| Compound | System | Functional | Transition level above valence band (+1/-1) [eV] | Transition level below conduction band (+1/-1) [eV] |
|---|---|---|---|---|
| sinoite (Si2N2O) | O-on-N antisite (O_N) | hybrid DFT (HSE06) | 4.56 | 2.05 |